Calculated properties

Formula	Case	Theory	Remark	Result
freestanding (011)-oriented ZrO₂ thin film 8 cation layers thick, cut from the ferroelectric orthorhombic Pca2_1 phase	polar c axis, 3 NH substituting for O per face in a 38 Å² surface cell	one-shot HSE06 on r2SCAN+rVV10 orbitals and geometries	not checked against measurements; sensitive to the arrangement of H; the k-mesh can miss a band edge	IP on the negative side of the polarization 5.23 eV; χ (P⁻ surface) 1.17 eV
aqueous cleavage of the Si-Sb bond of SiF3-SbH2 (a cluster model of antimony-doped silicon) by water	3 additional explicit water molecules, pure water, associative mechanism	DLPNO-CCSD(T)/CBS//B3LYP-D4 plus ωB97M-V/SMD solvation	this method missed its lab check; the change with temperature is unreliable	log10 of the Eyring rate constant per bond (s⁻¹) in pure water at 80 °C 2.4; log10 of the Eyring rate constant per bond (s⁻¹) in pure water at 160 °C 3.0
MoO2Cl2 adsorbed on a free monolayer of MoSe2	coverage 0.66 per nm², intact	ωB97M-V//r2SCAN+rVV10	not checked against measurements	energy of adsorption, negative when adsorption is favorable -0.50 eV
Ge-Ge bond-breaking attack of NH₂O⁻(aq) on the GeH₂(OH)-GeH₃ cluster model of germanium	extra explicit waters: 3, etchant: 1 M, mechanism: associative	ωB97M-V/SMD//B3LYP-D4	this method missed its lab check; no saddle was found, so a constrained structure stands in for it	E_el(TS1, Ge-O formation) − E_el(separated reactants) -26.6 kJ/mol
reaction Ru(tmm)(CO)3* → Ru(CH2C(CH)CH2)(CO)3* + H* on Al-terminated RuAl(100) precovered with 16.1 H per nm²	1.61 nm² cell, tmm: trimethylenemethane	harmonic transition-state theory on optB88-vdW//rev-vdW-DF2	the same calculation in rev-vdW-DF2 missed its lab check on clean surfaces' barriers; any barrier to entering the layer is left out; may be too fast, as any rise to the separated fragments isn't counted	log₁₀ of the reaction probability per gas-surface collision at 300 °C, without blocking by the layer 0.0
B1 MgO	Sb_Mg center, 1E20 defects/cc, defect charge -1, free-carrier scattering off	PBEsol (partly with r2SCAN force constants) + T-matrix and Boltzmann transport	the same calculation in r2SCAN missed its lab check on dopants that give free carriers; the defect's scattering is probably a little low; may not be converged in the phonon mesh	lattice contribution to thermal conductivity at 300 K including boundary scattering with L_b = 20 nm 13.5 W/mK; lattice contribution to thermal conductivity at 300 K including boundary scattering with L_b = 100 nm 18.1 W/mK; lattice contribution to thermal conductivity at 300 K including boundary scattering with L_b = 1000 nm 20.9 W/mK
amorphous ternary oxide containing indium and gallium in a mole ratio of 3 to 1	In atom (bonded to 6 O at 2.10 to 2.32 Å), defect-free, melt-quenched sample 6	r2SCAN with semicore states	such values missed their lab check, which had only other elements; a learned potential made the glass	QCC C_Q for In-115 240 MHz
O2 adsorbed on diamond(111), with one H on each top C atom	coverage 1.14 per nm², intact	HSE06-D3//r2SCAN+rVV10	not checked against measurements; the gap nearly closes, so it's sensitive to the cell and method	energy of adsorption, negative when adsorption is favorable -0.08 eV